First-principles data

Q: What does transition-state theory on r2SCAN+rVV10 give for the reaction O-H* + Hf(MeCp)2Me(OMe) → O-Hf(MeCp)2Me* + MeOH (Hf(MeCp)2Me(OMe) = methoxo(methyl)bis(methylcyclopentadienyl)hafnium) at a full inhibitor layer of trimethoxy(propyl)silane (bound by Si(nPr)(OMe)3 + H* → SiC5H13O2* + CH4O; 2.8 per nm²), less one molecule per cell, on amorphous SiO2 with 4.1 OH per nm² (1.45 nm² cell, gas at 10 Pa) (remark: not checked against measurements; a spectator ligand has slipped on or left its metal; one patch of a glass that a learned potential made; the slab has a lower form; with estimated vibrations)?
A: The lg(r_net / s⁻¹) per site, competing pathways excluded, T = 150 °C is -4.7, the lg(r_net / s⁻¹) per site, competing pathways excluded, T = 250 °C is -4.7 and the lg(r_net / s⁻¹) per site, competing pathways excluded, T = 350 °C is -4.7.